First-principles data

Mg6N2PSb (space group P4/mmm) by DFT (PBEsol) -> lowest q = 0 optical phonon frequency ν_opt (minus sign if imaginary) 128.0 cm-1
SiO2 (space group Ima2), +2% biaxial strain in the (001) plane by CHGNet 0.3.0 (machine-learned potential) -> total energy per atom referenced to zero strain 5.114 meV per atom, mean in-plane stress σ∥ (positive = tensile) 2.144 GPa
Fe2S3 (space group R-3c) by DFT (LDA) (remark: doubtful) -> density of states N(E) averaged over approximately EF ± 0.2 eV 0.364 states/eV per atom
Ba3Cd3SiGe2 (space group R32), on the lattice of Ba3Al3SiGe2 by PBE+D3 -> computed E_gap 0.00 eV
HfZr2SiO8 (space group Amm2), on the lattice of HfZr2TiO8 by DFT (r2SCAN) -> ⟨dNN⟩ 1.938 angstrom, mean distance d_avg of the 4 nearest atoms from the Si site 1.852 angstrom
Sn2FeNbO6 (space group P4/mmm), at 3 GPa by PET-OMat-S (machine-learned potential) -> mean atomic volume 12.8 Å3/atom
PbCdTe2 (space group R-3m) by DFT (r2SCAN) -> length of lattice vector a 4.460 angstrom, lattice constant c 21.85 angstrom, density 7.607 g/cm^3, ⟨dNN⟩ 3.111 angstrom, minimum first-shell distance around Te 3.065 angstrom, first-shell Te bond distance (max.) 3.248 angstrom
MgSe (space group P6_3mc) by DFT (PBE) -> computed minimum direct band gap 2.546 eV [expt.: MgSe (zinc blende, F-43m): band gap 4.05 eV (300 K)]
fluorite-type CoSi2 (space group Fm-3m), -1% biaxial strain in the (111) plane by DFT (r2SCAN) (remark: doubtful) -> total energy per atom referenced to zero strain 2.940 meV per atom
TiCoNiSi6 (space group P3m1) by revPBE -> density of states N(E) averaged over approximately EF ± 0.2 eV 0.262 states/eV per atom
Y3Si6N11 (space group P4bm), +0.5% biaxial strain in the (001) plane by DFT (PBEsol) -> perpendicular strain ε⊥ along the (001) normal -0.179 %
ZrO2 (space group Pca21) by DFT (LDA) -> ΔHf -4.02 eV per atom [expt.: ZrO2 (baddeleyite, P21/c): formation enthalpy -258.2 kcal/mol]